- TaCl5(ads) → TaCl4(ads) + Cl(ads) on Al3Ta(110) (Al termination, I precoverage 4.3 nm⁻²), 1.4 nm² cell: harmonic transition-state theory on rev-vdW-DF2 (remark: this method missed its lab check on clean surfaces' barriers; the layer rearranges into a higher form than its reference, and a lower one may exist; an adsorbed state may be short-lived) log10 of the reverse reaction rate per site in s⁻¹ at unit coverages and 300 °C 7.4
- diamond cubic Si [Fd-3m], Pt on Si's site next to interstitial F, net spin 1 μB at charge 0 and 0 μB at charge -1, in a metastable form at charge 0: DD-r2SCAN (remark: such values missed their lab check) vertical luminescence energy for conduction-band electron capture, initial defect charge 0 0.50 eV, vertical absorption energy for exciting an electron from the defect at charge -1 to the conduction band 0.76 eV, vertical emission energy for recombination of a valence band hole with the defect in charge state -1 0.39 eV, vertical excitation energy from the VBM to the defect level, initial charge state 0 0.65 eV
- cleavage of AlH3Cl* into AlH2Cl* and H* on the Al/Cu-terminated (101) surface of θ-phase CuAl2: harmonic transition-state theory on optB88-vdW//rev-vdW-DF2 (remark: the same calculation in rev-vdW-DF2 missed its lab check on barriers) log10 kf(200 °C) in s⁻¹ 10.0, log10 kf(300 °C) in s⁻¹ 10.5, log10 kf(400 °C) in s⁻¹ 10.9, log10 of the reverse reaction rate per site in s⁻¹ at unit coverages and 300 °C 7.4
- monoclinic HfO2 [P21/c], N on O's site next to N on O's site, on the O site with 3 Hf neighbours at a mean 2.08 Å and the O site with 3 Hf neighbours at a mean 2.08 Å, net spin 1 μB at charge +3 and 2 μB at charge +2, in a metastable form at charge +3: HISS (remark: it has rearranged away from the named sites; the spin is unsure; such values missed their lab check) E_rel (q = +3, from the q = +2 geometry) 1.46 eV, Huang-Rhys parameter for charge state +3, from the relaxed geometry of charge state +2 36, effective vibrational energy ħΩ of the charge +3 state along the +3/+2 configuration coordinate 36 meV, E_rel (q = +2, from the q = +3 geometry) 1.51 eV, Huang-Rhys parameter for charge state +2, from the relaxed geometry of charge state +3 37, effective vibrational energy ħΩ of the charge +2 state along the +3/+2 configuration coordinate 36 meV
- GaSb (F-43m) at a substitutional Ge doping level of 2.7×10²⁰ cm⁻³ (Sb-site dopant fraction x = 1.56%), periodic array of neutral dopants, at the undoped r2SCAN+rVV10 lattice, no spin-orbit coupling: r2SCAN (remark: the same calculation in HSE06 missed its lab check) theoretical band gap change of the undoped host at the same hole concentration in a jellium background 0.000 eV, optical band gap widening (undoped host, same hole concentration, jellium background) 0.308 eV, hole effective mass from the plasma frequency (undoped host in jellium, same p) 0.305 m_e, unscreened plasmon energy of the undoped host at matched hole density in a homogeneous neutralizing background 1.12 eV
- hexagonal ZrB2 [No. 191], In substitutional on B: RPBE on r2SCAN geometries (remark: not checked against measurements; may not be converged with the cell's size) heat of solution of indium (references: bulk In and bulk B) 6.78 eV
- SiCl adsorbate on a tetragonal WSi2(112) slab with Si termination and a pre-existing O adlayer of 12.1 atoms nm⁻², 1.24 nm² cell: rev-vdW-DF2 (remark: the surface itself rearranges; the layer rearranges into a higher form than its reference, and a lower one may exist; an adsorbed state may be short-lived; may include a further rebuilding of the surface) net Bader charge of the adsorbate -0.10 e, adsorption-induced work function change 0.19 eV, maximum harmonic vibrational wavenumber of the adsorbate 457 1/cm
- interstitial H in amorphous In-Ga-Zn oxide (In:Ga:Zn = 1:3:2), mean over sites: HSE06 + transition-state theory with r2SCAN prefactors (remark: a learned potential made the glass; not checked against measurements; in r2SCAN it would probably ionise first at some sites; leaves out hops that are too fast for the theory, which lowers the mean) log10 rate constant (s⁻¹) at 400 °C for M–H → M′–H transfer over the lowest barrier, q = -1 6.8